Relaxed structures from a DFT study of the step O-Ru(C5H5)* + H2O + H2O → O-Ru(OH)* + CpH + H2O (earlier: RuCp2 binds at O-H and loses Cp as CpH) on α-cristobalite SiO2(101) with 4.9 single silanols per nm²

They can include metastable forms, forms that only their symmetry keeps from distorting, and reference structures, such as a clean host or a free molecule. Many lattices were held, and may come from another functional. Learned potentials proposed many of the starting structures, and made any amorphous part.

A slab (16 H, 65 O, 1 Ru and 32 Si atoms, net moment 4 μB), relaxed in r2SCAN+rVV10 with the first 40 atoms held:
114
Lattice="12.8567 0 0 -2.0524 12.6918 0 0 0 20" pbc="T T F"
H 7.08 2.814 4.75
H 3.353 5.987 4.75
H -0.375 9.16 4.75
H 8.755 12.333 4.75
H 1.73 0.184 5.224
H 10.859 3.357 5.224
H 7.132 6.53 5.224
H 3.405 9.703 5.224
O 5.86 1.102 6.082
Si 6.589 2.542 6.105
O 2.133 4.275 6.082
Si 2.862 5.715 6.105
O 11.262 7.448 6.082
Si -0.866 8.888 6.105
O 7.535 10.621 6.082
Si 8.264 12.061 6.105
O 9.266 0.518 6.524
O 5.539 3.691 6.524
O 1.812 6.864 6.524
O 10.942 10.037 6.524
Si 2.254 0.294 6.593
O 0 2.816 6.648
Si 11.383 3.467 6.593
O 9.129 5.989 6.648
Si 7.656 6.64 6.593
O 5.402 9.162 6.648
Si 3.929 9.813 6.593
O 1.675 12.335 6.648
O 2.383 1.84 7.04
O 11.512 5.013 7.04
O 7.785 8.186 7.04
O 4.058 11.358 7.04
Si 5.232 0.017 7.095
Si 1.505 3.19 7.095
Si 10.634 6.363 7.095
Si 6.907 9.536 7.095
O 7.806 2.577 7.164
O 4.078 5.75 7.164
O 0.351 8.923 7.164
O 9.48 12.096 7.164
Si 9.108 1.72 7.601
O 10.409 2.676 7.617
Si 5.381 4.896 7.601
O 6.682 5.851 7.615
Si 1.649 8.062 7.602
O 2.951 9.021 7.616
Si 10.777 11.236 7.604
O -0.774 12.191 7.617
O 5.221 0.631 8.603
O 1.524 3.823 8.577
O 10.665 7.015 8.568
O 6.946 10.193 8.566
O 8.916 1.145 9.1
O 5.212 4.331 9.104
O 1.46 7.44 9.08
O 10.548 10.66 9.094
O 5.456 8.533 9.94
O 0.095 2.138 10.003
Si 0.859 3.568 10.021
O 9.231 5.335 9.977
Si 10.002 6.76 10.01
Si 6.268 9.931 9.998
Si 4.56 0.41 10.063
O 1.688 11.711 10.066
O 8.968 7.952 10.348
O 5.255 11.144 10.338
O -0.174 4.765 10.355
O 3.612 1.655 10.466
Si 9.413 1.359 10.627
Si 5.705 4.579 10.629
Si 1.945 7.672 10.61
Si 11.059 10.83 10.624
O -0.343 10.168 10.796
O 10.875 0.725 10.864
O 7.164 3.942 10.892
O 3.425 7.068 10.854
O 2.059 9.241 10.933
O 9.539 2.921 11.007
O 5.842 6.149 10.986
O -1.657 12.394 11.017
Si 12.426 1.085 11.127
O 2.018 3.61 11.145
Si 8.716 4.306 11.124
O 11.164 6.784 11.135
Si 4.957 7.496 11.091
O 7.414 9.935 11.137
Si 1.184 10.588 11.147
O 5.739 0.372 11.2
Si -0.38 5.907 11.491
Si 8.734 9.071 11.499
Si 5.064 12.248 11.497
O 8.344 0.597 11.579
Si 3.376 2.838 11.563
O 4.638 3.846 11.591
O 0.908 6.88 11.572
O 10.003 10.067 11.589
O 5.165 8.219 12.542
O -0.235 1.757 12.6
O 8.956 4.989 12.586
O 1.377 11.113 12.64
H 9.87 4.96 12.908
O -0.749 5.209 12.918
H 6.064 8.168 12.9
O 8.37 8.348 12.912
H 0.636 1.662 13.006
H 4.918 10.565 12.986
O 4.846 11.53 12.953
O 3.099 2.277 13.058
H -0.312 4.378 13.133
H 8.743 7.474 13.074
Ru 2.424 12.472 13.544
H 3.873 2.258 13.669
O 5.162 1.373 14.429
H 6.08 1.508 14.678

A slab (16 H, 65 O, 1 Ru and 32 Si atoms, net moment 4 μB), relaxed in rev-vdW-DF2 with the first 40 atoms held:
114
Lattice="12.8567 0 0 -2.0524 12.6918 0 0 0 20" pbc="T T F"
H 7.08 2.814 4.75
H 3.353 5.987 4.75
H -0.375 9.16 4.75
H 8.755 12.333 4.75
H 1.73 0.184 5.224
H 10.859 3.357 5.224
H 7.132 6.53 5.224
H 3.405 9.703 5.224
O 5.86 1.102 6.082
Si 6.589 2.542 6.105
O 2.133 4.275 6.082
Si 2.862 5.715 6.105
O 11.262 7.448 6.082
Si -0.866 8.888 6.105
O 7.535 10.621 6.082
Si 8.264 12.061 6.105
O 9.266 0.518 6.524
O 5.539 3.691 6.524
O 1.812 6.864 6.524
O 10.942 10.037 6.524
Si 2.254 0.294 6.593
O 0 2.816 6.648
Si 11.383 3.467 6.593
O 9.129 5.989 6.648
Si 7.656 6.64 6.593
O 5.402 9.162 6.648
Si 3.929 9.813 6.593
O 1.675 12.335 6.648
O 2.383 1.84 7.04
O 11.512 5.013 7.04
O 7.785 8.186 7.04
O 4.058 11.358 7.04
Si 5.232 0.017 7.095
Si 1.505 3.19 7.095
Si 10.634 6.363 7.095
Si 6.907 9.536 7.095
O 7.806 2.577 7.164
O 4.078 5.75 7.164
O 0.351 8.923 7.164
O 9.48 12.096 7.164
Si 9.11 1.715 7.624
O 10.419 2.677 7.649
Si 5.381 4.891 7.623
O 6.691 5.852 7.646
Si 1.65 8.056 7.623
O 2.959 9.022 7.647
Si 10.778 11.232 7.627
O -0.765 12.191 7.648
O 5.213 0.639 8.616
O 1.527 3.841 8.583
O 10.669 7.027 8.579
O 6.947 10.203 8.577
O 8.913 1.131 9.133
O 5.199 4.314 9.136
O 1.449 7.409 9.103
O 10.538 10.646 9.126
O 0.116 2.119 10.02
Si 0.853 3.577 10.033
O 9.232 5.319 9.991
Si 9.991 6.764 10.026
O 5.454 8.517 9.959
Si 6.256 9.936 10.015
Si 4.55 0.424 10.091
O 1.689 11.704 10.112
O 5.218 11.147 10.349
O -0.219 4.762 10.359
O 8.931 7.953 10.355
O 3.574 1.666 10.489
Si 1.956 7.633 10.64
Si 9.431 1.337 10.67
Si 5.715 4.554 10.668
Si 11.069 10.805 10.665
O -0.331 10.113 10.828
O 10.899 0.683 10.906
O 7.177 3.887 10.921
O 3.439 7.004 10.883
O 5.889 6.133 11.031
O 2.106 9.215 10.954
O 9.584 2.907 11.062
Si 4.972 7.476 11.13
O -1.61 12.375 11.073
O 5.736 0.418 11.237
Si 12.456 1.072 11.173
O 2.011 3.667 11.171
Si 8.731 4.29 11.163
O 11.151 6.813 11.172
O 7.401 9.966 11.174
Si 1.202 10.553 11.185
Si -0.403 5.897 11.524
Si 8.712 9.064 11.535
Si 5.044 12.248 11.535
O 8.358 0.574 11.639
Si 3.351 2.849 11.609
O 0.91 6.857 11.625
O 10.006 10.047 11.648
O 4.648 3.833 11.658
O -0.202 1.77 12.648
O 8.958 4.998 12.631
O 5.17 8.215 12.591
O 1.399 11.039 12.708
O -0.8 5.176 12.95
H 6.081 8.161 12.95
O 8.318 8.317 12.945
H 0.694 1.711 13.036
H 9.884 4.97 12.956
H 4.888 10.529 13.013
O 4.795 11.504 12.991
O 3.014 2.291 13.104
H -0.385 4.314 13.141
H 8.672 7.418 13.084
H 3.78 2.18 13.735
Ru 2.408 12.366 13.684
O 5.024 1.311 14.574
H 5.942 1.539 14.798

A slab (16 H, 65 O, 1 Ru and 32 Si atoms, net moment 4 μB), relaxed in PBEsol with the first 40 atoms held:
114
Lattice="12.8567 0 0 -2.0524 12.6918 0 0 0 20" pbc="T T F"
H 7.08 2.814 4.75
H 3.353 5.987 4.75
H -0.375 9.16 4.75
H 8.755 12.333 4.75
H 1.73 0.184 5.224
H 10.859 3.357 5.224
H 7.132 6.53 5.224
H 3.405 9.703 5.224
O 5.86 1.102 6.082
Si 6.589 2.542 6.105
O 2.133 4.275 6.082
Si 2.862 5.715 6.105
O 11.262 7.448 6.082
Si -0.866 8.888 6.105
O 7.535 10.621 6.082
Si 8.264 12.061 6.105
O 9.266 0.518 6.524
O 5.539 3.691 6.524
O 1.812 6.864 6.524
O 10.942 10.037 6.524
Si 2.254 0.294 6.593
O 0 2.816 6.648
Si 11.383 3.467 6.593
O 9.129 5.989 6.648
Si 7.656 6.64 6.593
O 5.402 9.162 6.648
Si 3.929 9.813 6.593
O 1.675 12.335 6.648
O 2.383 1.84 7.04
O 11.512 5.013 7.04
O 7.785 8.186 7.04
O 4.058 11.358 7.04
Si 5.232 0.017 7.095
Si 1.505 3.19 7.095
Si 10.634 6.363 7.095
Si 6.907 9.536 7.095
O 7.806 2.577 7.164
O 4.078 5.75 7.164
O 0.351 8.923 7.164
O 9.48 12.096 7.164
Si 9.112 1.719 7.619
O 10.417 2.678 7.637
Si 5.383 4.894 7.619
O 6.689 5.852 7.634
Si 1.652 8.058 7.618
O 2.956 9.024 7.635
Si 10.78 11.235 7.623
O -0.766 12.192 7.636
O 5.206 0.619 8.621
O 1.522 3.835 8.58
O 10.668 7.023 8.574
O 6.943 10.193 8.577
O 8.931 1.163 9.139
O 5.214 4.344 9.14
O 1.465 7.419 9.101
O 10.555 10.677 9.133
O 0.092 2.137 10.018
Si 0.842 3.583 10.025
O 9.198 5.346 9.981
Si 9.98 6.774 10.014
O 5.404 8.549 9.955
Si 6.24 9.943 10.008
Si 4.534 0.432 10.093
O 1.639 11.738 10.124
O -0.219 4.776 10.336
O 8.938 7.978 10.327
O 5.231 11.176 10.329
O 3.597 1.7 10.477
Si 1.919 7.665 10.648
Si 9.402 1.39 10.685
Si 5.683 4.607 10.681
Si 11.03 10.849 10.687
O 2.033 9.246 10.943
O -0.373 10.181 10.912
O 10.867 0.77 10.98
O 7.143 3.972 10.988
O 5.832 6.183 11.041
O 3.402 7.075 10.954
O 9.518 2.956 11.082
O -1.68 12.413 11.103
O 5.715 0.399 11.243
Si 12.433 1.13 11.202
O 1.997 3.672 11.158
Si 8.703 4.355 11.182
O 11.134 6.814 11.158
Si 4.94 7.534 11.152
O 7.376 9.955 11.168
Si 1.171 10.596 11.211
Si -0.423 5.896 11.504
Si 8.694 9.063 11.517
Si 5.043 12.254 11.523
O 8.324 0.612 11.63
Si 3.338 2.866 11.603
O 0.874 6.871 11.614
O 9.96 10.072 11.643
O 4.613 3.874 11.653
O 8.989 5.089 12.623
O 5.197 8.288 12.591
O -0.17 1.855 12.651
O 1.453 11.07 12.721
H 9.936 5.069 12.898
O -0.835 5.157 12.912
H 6.133 8.243 12.896
O 8.297 8.286 12.906
H 0.754 1.833 12.984
H 8.618 7.364 12.996
H 4.89 10.523 12.983
O 4.809 11.503 12.973
O 2.985 2.306 13.085
H -0.475 4.259 13.053
Ru 2.484 12.443 13.576
H 3.764 2.147 13.716
O 4.968 1.401 14.503
H 5.867 1.751 14.619
